Compound; Case; Method; Remark; Result
a regular C-C bond with added N near the interface of SiO2 on the polar faces of 4H-SiC (model 4); 1.1 Å into the 4H-SiC from interface 1, the Si face, (0001), of 4H-SiC against SiO2; HSE06 hybrid DFT; "one site in one model; the defect moves or rebonds away from this site"; "net spin moment (charge state +2) 1 μB; length of the N atom's shortest bond, to C (charge state +2) 1.442 Å; intrinsic atomic orbital (IAO) charge of the N atom (charge state +2) -0.68 e; largest Hirshfeld spin of one atom, on C (charge state +2) 0.57 μB"
an As vacancy near the interface of Al2O3 on cation-terminated In0.5Ga0.5As(001); 4.9 Å into the In0.5Ga0.5As from interface 1, the upper cation-terminated (001) face of In0.5Ga0.5As against Al2O3, at a site bonded to 2 Ga + 2 In; HSE06 hybrid DFT; one site in one model; "net spin moment (charge state +2) 1 μB; shortest distance across the vacancy, In-In (charge state +2) 3.97 Å; largest Hirshfeld spin of one atom, on In (charge state +2) 0.33 μB"
missing oxygen atom near the interface of o-HfO2(100) on a-SiO2; at a depth of 4.4 Å in amorphous SiO2 from interface 1, 2-fold coordinated by Si; HSE06 hybrid DFT; one site in one model; "net spin moment (charge state +2) 0.00 μB; shortest distance across the vacancy, Si-Si (charge state +2) 5.99 Å"
V_As near the interface of coherently strained In0.5Al0.5As on In0.5Ga0.5As(001); 8.1 Å from interface 2 on the In0.5Al0.5As side, at a site with 2 Al and 2 In nearest neighbours; HSE06 hybrid DFT; one site in one model; "net spin moment (charge state -1) 0.00 μB; shortest distance across the vacancy, Al-In (charge state -1) 2.93 Å"
W on Si's site near the interface of SiO2 on Si(001) (model 3); at a depth of 1.4 Å in amorphous SiO2 from interface 2, 4-fold coordinated by O; HSE06 hybrid DFT; one site in one model; "net spin moment (charge state +1) 1 μB; length of the W atom's shortest bond, to O (charge state +1) 1.809 Å; intrinsic atomic orbital (IAO) charge of the W atom (charge state +1) 1.86 e; largest Hirshfeld spin of one atom, on W (charge state +1) 0.74 μB"
missing O atom near the interface of a GeO2 film on Ge(111); at a depth of 1.4 Å in amorphous GeO2 from interface 1, 2-fold coordinated by Ge; HSE06 hybrid DFT; one site in one model; "net spin moment (charge state +1) 1 μB; shortest distance across the vacancy, Ge-Ge (charge state +1) 4.24 Å; largest Hirshfeld spin of one atom, on Ge (charge state +1) 0.55 μB"
Si_Ga near the Si3N4/GaN polar-face interfaces; d = 4.0 Å from interface 2 into GaN, (000-1) N-face of GaN abutting Si3N4, NN: 4 N; HSE06 hybrid DFT; one site in one model; "net spin moment (charge state +1) 0.00 μB; length of the Si atom's shortest bond, to N (charge state +1) 1.783 Å; intrinsic atomic orbital (IAO) charge of the Si atom (charge state +1) 1.44 e"
O-vacancy center (2 adjacent O exchanged for 2 N) near the interface in model 2 of the all-amorphous SiO2-on-InGaZnO4 heterostructure; at a depth of 6.6 Å in amorphous InGaZnO4 from interface 1; HSE06 hybrid DFT; "one site in one model; involves a charge at which two N have bonded as N2 or its anion"; "net spin moment (charge state +4) 2 μB; largest Hirshfeld spin of one atom, on N (charge state +4) 0.80 μB"
an N vacancy with added F near the interface of Al2SiO5 on GaN(0001); 1.5 Å into the GaN from interface 1, the Ga face, (0001), of GaN against Al2SiO5; HSE06 hybrid DFT; "one site in one model; its depth differs with its charge"; "net spin moment (charge state 0) 0.00 μB; length of the F atom's shortest bond, to Ga (charge state 0) 1.898 Å; intrinsic atomic orbital (IAO) charge of the F atom (charge state 0) -0.45 e"
interstitial hydrogen near the interface between HfO2 and Si(001); 0.1 Å into the amorphous HfO2 from interface 2, the lower (001) face of Si against HfO2, bonded to 1 O at charge +1, bonded to 1 H at charge -1; HSE06 hybrid DFT; "one site in one model; its rebonding leaves an atom further out short of a bond"; "net spin moment (charge state 0) 1 μB; length of the H atom's shortest bond, to Si (charge state 0) 1.488 Å; intrinsic atomic orbital (IAO) charge of the H atom (charge state 0) -0.07 e; largest Hirshfeld spin of one atom, on Si (charge state 0) 0.48 μB"
As dangling bond (backed by two Ga and one Al) with added NH2 near the interface of Al2O3 on As-terminated GaAs(001); bottom As-terminated (001) GaAs/Al2O3 interface #2, site 1.0 Å into GaAs; HSE06 hybrid DFT; "one site in one model; the passivant also bonds to other atoms"; net spin moment (charge state 0) 0.00 μB
O vacancy near the interface of SiO2 on the polar faces of Al0.25Ga0.75N; amorphous SiO2 on Al0.25Ga0.75N(0001) (metal polarity), interface 1, 5.6 Å into the SiO2, Si coordination 2; HSE06 hybrid DFT; one site in one model; "net spin moment (charge state +2) 0.00 μB; shortest distance across the vacancy, Si-Si (charge state +2) 6.37 Å"
interstitial O near the interface of SiO2 on Si0.75Ge0.25(110) strained to Si; 3.3 Å into the amorphous SiO2 from interface 1, bonded to 2 Si at charge 0, bonded to 2 Si at charge -2; HSE06 hybrid DFT; "one site in one model; its rebonding leaves an atom further out short of a bond"; "net spin moment (charge state -2) 0.00 μB; length of the O atom's shortest bond, to Si (charge state -2) 1.623 Å; intrinsic atomic orbital (IAO) charge of the O atom (charge state -2) -0.91 e"
missing oxygen atom near the interface of o-HfO2(100) on a-Al2O3; 5.8 Å on the HfO2 (orthorhombic) side of interface 2, site bonded to 3 hafnium atoms; HSE06 hybrid DFT; one site in one model; "net spin moment (charge state 0) 0.00 μB; shortest distance across the vacancy, Hf-Hf (charge state 0) 3.41 Å"